[r²SCAN] CaLa2InH (#123): formation energy = -0.45 eV per atom
[r²SCAN] BaCaNb4O8 (#28): formation energy = -2.88 eV per atom
[r2SCAN+rVV10] Zr2RhIrBi2 (#115): formation energy = -0.81 eV per atom
[r²SCAN] Cs2MgBr4 (Fd-3m): formation energy = -1.85 eV per atom
[r²SCAN] La3Bi2SbTe2 (#139): formation energy = -1.39 eV per atom
[r2SCAN+rVV10] RbMgSb (#194): formation energy = -0.61 eV per atom
[r2SCAN+rVV10] RbNaTiO3 (#15): formation energy = -2.71 eV per atom
[r2SCAN+rVV10] AuGaO3 (Pmma): formation energy = -1.04 eV per atom
[r²SCAN] Li3VS4 (#215): formation energy = -1.26 eV per atom
[r2SCAN+rVV10] Cs3Li2GeAs3 (#189): formation energy = -0.62 eV per atom
[DFT-LDA] MgBeI4 (#82): formation energy = -0.75 eV per atom
[r²SCAN] Tb4Sb3 (#220): formation energy = -1.20 eV per atom